Compound & Symmetry & Theory & States at the Fermi level [per eV per atom] \\
\hline
Sr2YbIrO6 & P21/c & r2SCAN & 0.25 \\
La4As3F & Cmmm & r2SCAN+rVV10 & 0.41 \\
CuFeSe$_4$ & #10 & r2SCAN & 0.34 \\
Heusler Ni$_2$ZnGe & - & r2SCAN & 0.44 \\
V$_2$Mo$_2$C$_3$ & #12 & r2SCAN & 0.50 \\
NaPd$_4$P$_2$ & #65 & r2SCAN & 0.34 \\
CsPdPu$_2$S$_4$ & #63 & r2SCAN & 0.55 \\
Ca2Mg3Rh2 & C2/m & r2SCAN & 0.48 \\
Bi$_2$ZnRhO$_6$ & #146 & r2SCAN & 0.23 \\
PdAuSn$_6$ & #12 & r2SCAN & 0.51 \\
Mg$_5$Au$_2$Ga & #55 & r2SCAN & 0.24 \\
Sc$_6$BiAs$_2$Se$_3$ & #12 & r2SCAN & 0.42 \\
Ac$_2$MgGa$_7$ & #115 & r2SCAN & 0.28 \\
Y$_2$Pd$_4$InAl & #164 & r2SCAN & 0.54 \\
Na2Cu2SnS4 & C2/m & r2SCAN & 0.031 \\
Ag$_2$PdGeSe$_4$ & #82 & r2SCAN+rVV10 & 0.74 \\